DFT results

According to DFT-PBEsol, neutral In_Al in In2AlP2As [Cm] (36-atom supercell, referenced to the pure elements) has an E_f of 0.69 eV.
At the r²SCAN+SOC level, a neutral Zr vacancy (next to 4 Ge and 2 Si) in Zr3GeSi [C2/m] (30-atom cell, from the pure elements) (remark: doubtful: it includes the strain energy of another functional's geometry) shows an E_f of 4.00 eV.
At the PET-MAD-S 1.6 (machine-learned potential) level, neutral Cd_Pd in L10 PdCd (32-site supercell, μ_Pd at the Pd-rich limit) shows an E_f of 1.99 eV.
According to hybrid DFT (HSE06), neutral V_S (site 3 of 3) in Gd3CoAlS7 [P63] (24-atom supercell, referenced to the pure elements) (remark: doubtful: it includes the strain energy of another functional's geometry) has an E_f of 2.07 eV.